RuAl3Co2 (P3m1) was studied in PET-OMat-S (machine-learned potential), where its min. optical phonon freq. at Γ (imag. as negative) equals 76.87 cm^-1.

Within PET-OMAD-S (machine-learned potential), In3Al4AsBi6 (R3m) is found to have a min. optical phonon freq. at Γ (imag. as negative) of 18.50 cm^-1.

Within DFT (PBEsol), CaZn2O3 (P3m1) is found to have a min. optical phonon freq. at Γ (imag. as negative) of 53.67 cm^-1.

Within SevenNet-l3i5 (machine-learned potential), YNi2 (Fd-3m) is found to have a min. optical phonon freq. at Γ (imag. as negative) of 113.1 cm^-1.

Pd2AgSb (P4/mmm) was studied in MACE-MPA-0 (machine-learned potential), where its min. optical phonon freq. at Γ (imag. as negative) equals 20.71 cm^-1.

Within PET-OMat-S (machine-learned potential), Cd4S2SeTe (R3m) is found to have a min. optical phonon freq. at Γ (imag. as negative) of 25.85 cm^-1.

NbMo (Imm2) was studied in PET-OMAD-S (machine-learned potential), where its min. optical phonon freq. at Γ (imag. as negative) equals 97.27 cm^-1.

In4Ga3P5Sb2 (R3m) was studied in PET-OMat-S (machine-learned potential), where its min. optical phonon freq. at Γ (imag. as negative) equals -26.58 cm^-1.

Within PET-OMat-S (machine-learned potential), HfTaF6 (Fm-3m) is found to have a min. optical phonon freq. at Γ (imag. as negative) of 63.65 cm^-1.

Within r2SCAN meta-GGA, Ba2SnBi5 (I4mm) is found to have a min. optical phonon freq. at Γ (imag. as negative) of 26.73 cm^-1.

Within PET-OMat-S (machine-learned potential), Ca2SnS2Se2 (I4/mmm) is found to have a min. optical phonon freq. at Γ (imag. as negative) of -88.09 cm^-1.

Within DFT (PBEsol), Ir8Ag (I4/mmm) is found to have a min. optical phonon freq. at Γ (imag. as negative) of -75.74 cm^-1.

Within PET-OMAD-S (machine-learned potential), LiGa2PSe2 (I-4m2) is found to have a min. optical phonon freq. at Γ (imag. as negative) of 64.59 cm^-1.

Within SevenNet-0 (machine-learned potential), BaMgAg2Ta2O8 (P-3) is found to have a min. optical phonon freq. at Γ (imag. as negative) of -57.79 cm^-1.

Y3RuTl3Ge2 (P-62m) was studied in DFT (PBEsol), where its min. optical phonon freq. at Γ (imag. as negative) equals 68.67 cm^-1.

LiNbPtZn (F-43m) was studied in DFT (PBEsol), where its min. optical phonon freq. at Γ (imag. as negative) equals 177.0 cm^-1 and its refractive index difference ne − no equals 0.000.

Within DFT (PBEsol), ZrNbCoSi2 (I-4m2) is found to have a min. optical phonon freq. at Γ (imag. as negative) of 107.1 cm^-1.

Within DFT (PBEsol), ScCu4Cd (F-43m) is found to have a min. optical phonon freq. at Γ (imag. as negative) of 112.0 cm^-1.

Within SevenNet-l3i5 (machine-learned potential), strontium copper tungstate (Sr2CuWO6) (C2/m) is found to have a min. optical phonon freq. at Γ (imag. as negative) of 83.95 cm^-1.

La3AuN3 (P4/mmm) was studied in HSE06 hybrid DFT, where its min. optical phonon freq. at Γ (imag. as negative) equals 83.96 cm^-1.

CoNi2Li (P4/mmm) was studied in PET-OMat-S (machine-learned potential), where its min. optical phonon freq. at Γ (imag. as negative) equals 142.9 cm^-1.

Within HSE06 hybrid DFT, La4PTe2S (P2/m) is found to have a min. optical phonon freq. at Γ (imag. as negative) of 69.65 cm^-1.

Within HSE06 hybrid DFT, BaMnAl6 (P4/mmm) (remark: doubtful: it relaxed to a cell whose proportions differ from the given one's by over 8%) is found to have a min. optical phonon freq. at Γ (imag. as negative) of -73.06 cm^-1.

Within SevenNet-l3i5 (machine-learned potential), Mn5Co6In (Cmmm) is found to have a min. optical phonon freq. at Γ (imag. as negative) of 50.34 cm^-1.